DFT results

crystal; space group; system; functional; remark; result
Ga2AlN2As; Pm; -; HSE; -; D(E) averaged from about 0.4 eV below to about 0.4 eV above EF 0.050 states/eV per atom
AgCa4Pt3(10-10) slab; R-3m, no. 166; t_film = 5.7 Å; HSE; -; calculated bandgap energy 0.00 eV
GaAl6P2As5; R3m; neutral As vacancy (site 3 of 5), 42-atom cell; r2SCAN+D3(BJ); doubtful; calculated largest Eg near the Fermi energy 0.203 eV
Nb2Se4V(010) slab; C2/m, no. 12; t_film = 8.6 Å; LDA; not the ground state; calculated bandgap energy 0.00 eV